Simulation summary

non-defect Ga-O bond near the interface of a-In3GaZn2O8 covered by a-Al2O3, 0.4 Å into the amorphous Al2O3 from interface 1, total charge 0, reaction: Ga-O + NH3 → Ga-NH2 + H-O by r2SCAN meta-GGA (remark: one path at one site in one model; a doubtful saddle; no saddle lies above both ends; not checked against measurements) => energy of the transition state relative to the neutral site alone and NH3 in the gas 1.64 eV